Computed values

Within PBEsol ΔSCF on r²SCAN+rVV10 geometries, a C atom (in C5H2F6O2; bonded to O and 2 C, and to C of the surface) of reacted hexafluoroacetylacetone (enol) (turned into C6H5F6O2 (with CH3 from the slab, on Si)) on non-crystalline SiO2 carrying 4.1 Si-CH3 terminations per nm² of surface (θ = 0.69 nm⁻²) (remark: not checked against measurements; one small patch, and a learned potential made the glass; other products may be lower) is found to have a core-level C 1s binding-energy shift (relative to C bonded to O and 2 C in gaseous Hhfac, 1.23, 1.43 and 1.54 Å from its heavy neighbours) of -1.49 eV.